Computed values

compound  system  functional  remark  overall reaction energy per atom removed [eV]
GaF3(01-12) with one added GaF3 unit  reaction Ga* + 3 F* + 3 HCOOH(g) → Ga(HCOO)3(g) + 3 HF(g) at the added Ga atom (originally bonded to 6 F), 2.01 nm² cell  HSE06-D3(BJ)//r²SCAN+rVV10  r2SCAN+rVV10 missed its lab check on which materials etch  1.90